compound & symmetry & system & theory & remark & result \\
\hline
tetragonal La3Cu4Al4 & I-42m, No. 121 & Ag on the Cu site, site fraction 1/12 & PET-OMat-S (machine-learned potential) & - & substitution energy 0.02 eV \\
ZrGeO4 & I41/a & Mn substituting for Ge, 1 in 4 & PBEsol & - & net spin moment of the cell 3 μB; largest spin moment on one atom 2.398 μB \\
orthorhombic ordered Ta0.5Nb0.5FeB & Amm2, No. 38 & - & LDA & - & density of states within about 0.4 eV of the Fermi level 0.443 states/eV per atom; spin polarisation near the Fermi level -12.49 %; largest spin moment on one atom 2.132 μB \\
Sr2PdTeO6 & C2/m & - & MACE-MPA-0 (machine-learned potential) & - & shear modulus (Hill average) 39.57 GPa; Young's modulus (Hill average) 104.4 GPa; Poisson's ratio (Hill average) 0.319 \\
L12 TiPd3 & Pm-3m & Sc substituting for Ti, 1 in 8 & r2SCAN & - & substitution energy -1.34 eV \\
hexagonal FrMnBr3 & P63/mmc, No. 194 & - & r2SCAN & not the ground state & electron effective mass 1.51 electron masses \\
tetragonal Cd2Hg5Te7 & I-4m2, No. 119 & - & r2SCAN & - & lattice constant a 4.652 Å; lattice constant c 45.87 Å \\
tetragonal AuAsO4 & I-4, No. 82 & - & HSE06 & - & computed smallest direct gap 3.979 eV \\